{"formula": "molybdenum mononitride", "sg": "P63/mmc, No. 194", "case": "Zn_Mo (site 1 of 2), 1/16 substitution", "xc": "DFT-PBEsol", "energy of substitution [eV]": 1.6}
{"formula": "TiAuAlGa", "sg": "Pmmm", "xc": "MS0", "remark": "doubtful: it includes the strain energy of another functional's geometry", "enthalpy of mixing ΔH_mix from the P4/mmm end members TiAuAl2 and TiAuGa2 [meV per atom]": -10.24}
{"formula": "AgZnPS4", "sg": "I-4, No. 82", "case": "Ge_P, 1/5 substitution", "xc": "BLYP", "remark": "doubtful: it includes the strain energy of another functional's geometry", "energy of substitution [eV]": 0.5}
{"formula": "Nb2MoReSe8", "sg": "Pmm2", "case": "neutral Re-on-Se antisite (site 2 of 4), 24-atom cell", "xc": "r2SCAN+rVV10", "average outward breathing displacement of the defect's nearest neighbours [Å]": -0.061, "maximum host-atom displacement Δr_max [Å]": 0.095}
{"formula": "Ag3PSe4", "sg": "Pmn21, No. 31", "case": "Ge_Se (site 1 of 3), 1/16 substitution", "xc": "PET-OMat-S (machine-learned potential)", "energy of substitution [eV]": 1.2}
{"formula": "PtNi4Cu4", "sg": "I4/mmm, No. 139", "case": "(100) slab, 15.2 Å thin film", "xc": "DFT-r2SCAN", "remark": "doubtful", "work function [eV]": 4.3}
{"formula": "Ba5Sr2Au2", "sg": "P-3m1, No. 164", "xc": "DFT-r2SCAN", "theoretical band-gap energy [eV]": 0.0}
{"formula": "K2Cd3SnP4", "sg": "Cm, No. 8", "xc": "PET-MAD-S 1.6+D3(BJ) (machine-learned potential)", "lowest ω_opt(Γ) (< 0 if imaginary) [cm-1]": 45.93}
{"formula": "Ca2LaCu4Si4", "sg": "C2/m, No. 12", "case": "Ag_Cu (3-fold site), 1/12 substitution", "xc": "DFT-PBEsol", "electronic density of states near the Fermi level (within about 0.4 eV) [states/eV per atom]": 0.457}
{"formula": "Y3Mn2Ni7", "sg": "C2/m, No. 12", "case": "Co_Mn, 1/6 substitution", "xc": "DFT-r2SCAN", "energy of substitution [eV]": 0.3}
{"formula": "ScBiSb2Se6", "sg": "Cm", "case": "sheet, 2 layers", "xc": "SG4", "remark": "doubtful", "E_vac − E_CBM [eV]": 4.4}
{"formula": "HfZr3V4C6N2", "sg": "Pm, No. 6", "xc": "PET-OMAD-S (machine-learned potential)", "K0 [GPa]": 258}
{"formula": "Ca2VMnO7", "sg": "Cm, No. 8", "case": "v_O× (site 4 of 5), pure-element reservoirs, 33-atom supercell", "xc": "DFT-PBEsol", "defect formation enthalpy ΔHf [eV]": 2.5}
{"formula": "Sc2BiSbTe6", "sg": "P1, No. 1", "case": "Cd_Sc (site 2 of 2), 1/6 substitution", "xc": "HSE06+D3(BJ)", "theoretical largest spacing between adjacent energy levels near the Fermi level [eV]": 1.089, "theoretical energy gap between occupied and unoccupied states [eV]": 0.000}
{"formula": "In6GaSn2", "sg": "C2/m, No. 12", "case": "(100) slab, 12.4 Å thin film", "xc": "mBEEF", "work function [eV]": 4.2}
{"formula": "Ti3AlC", "sg": "Pm-3m", "case": "O substituting for C, 1 in 8", "xc": "DFT-r2SCAN", "lattice parameter a [Å]": 4.159, "mean dopant-site bond length (CN = 6) [Å]": 2.082, "ΔV/V (per-atom volumes) [%]": -0.578}